Task: estimate the TASK on r2SCAN+rVV10 geometries result for a ferroelectric Pca2_1 Hf₀.₅Zr₀.₅O₂(001) film sandwiched between W(110) electrodes under short-circuit conditions (8 cation planes thick, ordered alloy, bcc W strained to fit the film, abrupt single-domain model, polarization counted from cubic fluorite, with Pt in place of the metal of the electrode's first plane at its top interface) (remark: not checked against measurements; an electrode reconstructed).
Answer: difference in electron barrier height averaged over both contacts (upward minus downward polarisation) 0.32 eV

Task: estimate the HSE06 ΔSCF on r2SCAN geometries result for an In–vacancy defect pair (In_Sn–V_O) in romarchite (SnO) (charge +1, atom: Sn with 3 O at 2.14 to 2.17 Å, 2.3 Å from the defect) (remark: such values missed their lab check, which had only other elements).
Answer: Sn 3d BE shift vs. pristine crystal 0.20 eV

Q: What does r2SCAN ΔSCF on r2SCAN+rVV10 geometries give for a Cl atom (bonded to Mo) of intact adsorbed MoCl5 on pristine Al(111) (coverage 0.91 per nm²) (remark: not checked against measurements; may be in another magnetic state)?
A: The Cl 2p3/2 BE shift, initial-state part (adsorbate-free surface WF added, reference: Cl bonded to H in gas-phase HCl) is -1.69 eV.

Task: estimate the harmonic transition-state theory on r2SCAN+rVV10//rev-vdW-DF2 result for the elementary step SiHCl₃* → SiHCl₂* + Cl* on NiSi(111) (Ni/Si termination, PF₃ precoverage 2.6 nm⁻²) (1.16 nm² cell) (remark: the same calculation in rev-vdW-DF2 missed its lab check on clean surfaces' barriers; the layer rearranges into a higher form than its reference, and a lower one may exist; the saddle is mainly another motion than the bond's breaking).
Answer: log10(k1/s⁻¹), forward step, T = 200 °C 5.4, log10(k1/s⁻¹), forward step, T = 300 °C 6.5, log10(k1/s⁻¹), forward step, T = 400 °C 7.3, log10 of the backward rate constant in site⁻¹ s⁻¹ at 300 °C and unit coverages -6.7 and log10 of the reactive sticking coefficient at 300 °C, neglecting site blocking by the layer -6.4

Q: What does DFT-HSE06 give for a C–Ga defect pair (C_O–Ga_Al) in sapphire (Al₂O₃) (charge +1, spin 1/2, about C1 symmetry, nucleus: O with 1 C at 1.52 Å and 3 Al at 1.86 to 2.08 Å, 1.52 Å from the atom with the most spin) (remark: this charge is never the stable one)?
A: The ¹⁷O isotropic hyperfine coupling constant is -4.58 MHz, the anisotropic ¹⁷O hyperfine coupling constant b (A∥ = a + 2b) is -8.14 MHz, the ¹⁷O quadrupolar coupling constant CQ is -8.74 MHz, the EFG asymmetry parameter η is 0.38, the Voronoi spin population of the atom is 0.038 electrons and the s-orbital spin population in the atom's PAW sphere is 0.001 electrons.

Q: What does PBE0-D3(BJ)/SMD//B3LYP-D4 with no outer waters give for the aqueous equilibrium [Sn(H2O)5]²⁺ + C2H8N2 ⇌ [Sn(C2H9N2)(OH)(H2O)3]²⁺ + H2O (ligand, in any protonation state: ethylenediamine) (remark: the same calculation in ωB97M-V/SMD missed its lab check; the method's mean absolute error on like measurements is 10.0 log units)?
A: The common logarithm of the equilibrium binding constant at 25 °C is 13.0.

Task: estimate the HSE06 ΔSCF on r2SCAN geometries result for an O atom (neighbours Ga at 1.81 Å (which has 4 O), In at 2.19 Å (5 O), In at 2.37 Å (7 O); 2.48 Å from the defect) at an O vacancy holding two H (charge 0; as two H on metals; the missing O was bonded to 2 In and 2 Ga; nearest metals Ga at 1.8 Å, In at 2.3 Å, Ga at 2.5 Å, In at 2.6 Å and Ga at 3.5 Å) in amorphous indium gallium oxide with an atomic In:Ga ratio of 3:1 (remark: not checked against measurements; a learned potential made the glass).
Answer: XPS chemical shift ΔEb of the O 1s level relative to its mean in the defect-free film -0.60 eV

Q: What does DFT-r2SCAN give for an O atom (bonded to 1 In and 2 Ga; 3.60 Å from the defect) at interstitial H (charge +1; as a hydroxyl; nearest metals Ga at 2.4 Å, Ga at 2.5 Å, In at 2.7 Å, Ga at 2.9 Å and Ga at 3.0 Å) in amorphous 2:3:1 indium-gallium-zinc oxide (remark: not checked against measurements; a learned potential made the glass; without the cell's charged background, about 0.2 eV higher per unit of positive charge; with the core hole its sign may differ)?
A: The initial-state O 1s binding energy relative to the average for oxygen in the defect-free film is -0.37 eV and the initial-state O 1s core-level binding energy shift relative to the same atom in the defect-free structure is 0.16 eV.

Task: estimate the optB88-vdW on rev-vdW-DF2 geometries result for an ordered monolayer of the thiol C12H26S (R-SH → RS* + ½ H2, R = dodecyl) on pristine Re(0001) (5.08 molecules per nm², 1 per cell) (remark: not checked against measurements).
Answer: per-molecule reaction energy ΔEr (from the uncoated surface and gaseous reactant, ΔEr < 0 favorable) -3.13 eV

Task: estimate the DFT-r2SCAN result for an O atom (bonded to 3 In and 1 Zn; 3.68 Å from the defect) at interstitial H (charge +1; as a hydroxyl; nearest metals Ga at 2.4 Å, In at 2.6 Å, Ga at 2.6 Å, In at 2.9 Å and In at 2.9 Å) in amorphous 3:1:1 indium-gallium-zinc oxide (remark: not checked against measurements; a learned potential made the glass; without the cell's charged background, about 0.2 eV higher per unit of positive charge; with the core hole its sign may differ).
Answer: initial-state O 1s binding energy relative to the average for oxygen in the defect-free film -0.05 eV and initial-state O 1s core-level binding energy shift relative to the same atom in the defect-free structure 0.08 eV

Task: estimate the r2SCAN with semicore states result for an O atom (bonded to 1 Ga and 3 Zn at 1.85 to 2.05 Å) in amorphous In-Ga-Zn oxide (In:Ga:Zn = 1:4:1) (defect-free, quenched sample 4) (remark: such values missed their lab check; a learned potential made the glass; the sign means little, as η is near 1).
Answer: ¹⁷O quadrupolar coupling constant C_Q -2.69 MHz

Q: What does DFT-HSE06 give for Mg on Si's site next to interstitial F in 4H-SiC (P63mc) (on the hexagonal site of Si, net spin 0 μB at charge -1 and 1 μB at charge -2, in a metastable form at charge -1) (remark: a lower electronic state was found; one charge is never the lowest (negative U); one vibration describes it poorly; from an extrapolated curve; such values missed their lab check)?
A: The mean number of phonons emitted (Huang–Rhys factor) on relaxing in charge state -2 from the charge -1 geometry is 130.

Task: estimate the rev-vdW-DF2 result for Re_3 cluster on monolayer WS₂ (lowest form found, unreacted with the surface) (remark: the same calculation in r2SCAN+rVV10 missed its lab check; rests on an intact structure that is metastable against reacting with the surface).
Answer: E_form per atom (vs. bulk metal) 4.16 eV and per-atom atomisation energy of the adsorbed cluster into gas-phase atoms, leaving the clean slab 3.93 eV

Q: What does optB88-vdW//rev-vdW-DF2 give for bond scission in SiCl₄* yielding SiCl₃* + Cl* on Si-terminated TaSi₂(101̄2) after adsorption of an additional 11.8 Si atoms nm⁻² (1.53 nm² cell) (remark: the same calculation in rev-vdW-DF2 missed its lab check on clean surfaces' barriers; DFT didn't follow the whole path; it binds differently on the clean surface)?
A: The change in apparent activation energy relative to the clean surface, both measured from the gas phase is -0.07 eV.

Task: estimate the r2SCAN molecular dynamics result for one impact of a neutral 50 eV Ar atom on clean m-HfO₂(1̄11) (incident at 55° from the normal, on a line that passes 1.49 Å from O 0.6 Å below the top and 0.70 Å from Hf 0.9 Å below the top, slab at 0 K, depths below the host's highest atom, negative above it) (remark: one trajectory, not a mean).
Answer: nearest-neighbor distance dNN of the projectile at 25.9 fs 2.77 angstrom, nearest-neighbor distance dNN of the projectile at 30.1 fs 2.38 angstrom, nearest-neighbor distance dNN of the projectile at 43.5 fs 1.97 angstrom, nearest-neighbor distance dNN of the projectile at 48.8 fs 1.57 angstrom, nearest-neighbor distance dNN of the projectile at 55.7 fs 1.57 angstrom and nearest-neighbor distance dNN of the projectile at 84.2 fs 2.65 angstrom

Q: What does r2SCAN+rVV10 give for a metal-ferroelectric-metal stack of (001)-oriented P4mm BaTiO₃ and Pt(001) electrodes at zero bias (17 cation planes thick, ending in BaO, fcc Pt strained to fit the film, abrupt single-domain model, with La in place of all the outermost cations at its top interface, polarized away from the top interface, planes counted from the interface that the polarization points away from) (remark: not checked against measurements)?
A: The PDOS of cation plane 1 at the Fermi level is 0.043 per eV per cation, the PDOS of cation plane 2 at the Fermi level is 0.013 per eV per cation, the PDOS of cation plane 3 at the Fermi level is 0.00036 per eV per cation, the PDOS of cation plane 4 at the Fermi level is 0.00066 per eV per cation, the PDOS of cation plane 5 at the Fermi level is 2.6e-05 per eV per cation and the PDOS of cation plane 6 at the Fermi level is 5e-05 per eV per cation.